Calculated properties

1. Zr₂B₃H (R3̄m, No. 166): r²SCAN magnetization M 0.00 Bohr magnetons per atom
2. ZnTa2O6 (P42/mnm): HSE06 magnetization M 0.00 Bohr magnetons per atom
3. In₇Ga₂₄IrO₄₈ (P1, No. 1): HSE06 magnetization M 0.00 Bohr magnetons per atom
4. Rb₇Pb₄O₁₂ (P1̄, No. 2): r²SCAN (remark: the magnetic order is undecided) magnetization M 0.04 Bohr magnetons per atom